- tetragonal NbTa₄ in I4/m, #87: r²SCAN mean atoms-in-molecules (AIM) charge on Ta -0.03 e, mean atoms-in-molecules (AIM) charge on Nb 0.11 e